Simulation summary

| Formula | Symmetry | System | Functional | Remark | Result |
|---|---|---|---|---|---|
| MnFe₄SiB₂ | I4/mcm, tetragonal | - | r²SCAN | - | flat-surface absorptance averaged over the solar spectrum 42 %; daylight transmittance at a film thickness of 200 nm 0.00 %; Q_LSP (−ε′/ε″) at 555 nm 0.12; reflectance at 555 nm 54 %; ΔR between polarizations at 555 nm 2 points |
| α-MoB | - | - | r²SCAN | - | magnetic moment per atom 0.00 Bohr magnetons per atom |
| In₃GaO₆ | R3̄, rhombohedral | (213̄1) surface | r²SCAN | may be polar | surface energy per unit area 1.25 J/m² |
| AgGa₅S₈ | P4̄, tetragonal | - | HSE | - | static k value 9.1 |